Calculated properties

Compound; Case; Functional; Remark; Magnetic moment of the Ti solute [μ_B]
Ti-doped Σ5 (001) twist grain boundary of fcc Cu; solute in place of Cu, solute density per area 3.13 nm⁻²; PBEsol; the functionals differ on the solute's moment; 0.00